Simulation summary

Compound  Symmetry  Case  Method  Result
BSb  P42/mnm  +1.2% shear strain between [110] and [001]  HSE06  nearest-neighbor distance averaged over all atoms 2.242 Å; smallest first-neighbour distance of antimony 2.239 Å; maximum distance from Sb to its first-shell neighbors 2.292 Å
manganese monoarsenide  Pnma, No. 62  constrained to the MnP lattice  GGA-PBEsol  nearest-neighbor distance averaged over all atoms 2.239 Å; average nearest-neighbor distance at the 8-coordinate As site 2.380 Å
BaFePtP₂  F222, No. 22  -4.5% [110] uniaxial strain, lateral dimensions fixed  GGA-PBEsol  nearest-neighbor distance averaged over all atoms 2.482 Å; smallest first-neighbour distance of barium 3.212 Å; maximum distance from Ba to its first-shell neighbors 4.329 Å
OsSn₂  Fmmm, No. 69  constrained to the FeSn₂ lattice  GGA-PBEsol  nearest-neighbor distance averaged over all atoms 2.717 Å; average nearest-neighbor distance at the 10-coordinate Os site 2.736 Å